Simulation summary

[RPBE] diffusive transport of silicon along the Σ3[1-10](111) symmetric tilt GB in iridium (fcc) (remark: the same calculation in r2SCAN missed its lab check): E_a along [1-10], with any defect formation energy included = 2.66 eV, E_a along [11-2], with any defect formation energy included = 2.66 eV, activation energy in the easiest direction minus the bulk value = -0.33 eV, Q_gb,min − Q_bulk + E_seg = -0.45 eV
[HSE06] V_O near the GeO2/Ge(111) interface, distance to interface 1 = 4.7 Å, in a-GeO2, Ge coordination number 2 (remark: one site in one model; one charge is only metastable; this method missed its lab check; includes rebonding): ΔQ between the relaxed geometries of charge states +2 and 0 = 21.7 amu^½ Å
[B3LYP-D4/C-PCM] second transition state in the aqueous oxidation of the Si-Si bond of SiH(OH)2-SiH3 (a cluster model of silicon) by H2O2 with F⁻, 3 further explicit waters, etchant at 1 mol/L, its parts already together, multistep oxidation; at this point: Si-O forms, Si-Si breaks, O-O breaks and 2 H transfers: r(Si–Si_leaving) = 2.473 Å, absolute value of the imaginary frequency = 346 cm^-1
[B3LYP-D4/C-PCM] aqueous oxidation of the Si-Ge bond of Si(OH)2-Ge on an edge of a ten-atom cage cut from silicon and capped with H, as on a (100) face, with Si elsewhere (a cluster model of SiGe) by HO2⁻, explicit solvation by 3 extra waters, 1 molar etchant, oxidation in more than one elementary step (remark: this method missed its lab check; ωB97M-V's barriers for Ge and SiGe are far above those from measured etch rates): free energy rise between the two structures that determine the ωB97M-V barrier (25 °C) = 52.2 kJ/mol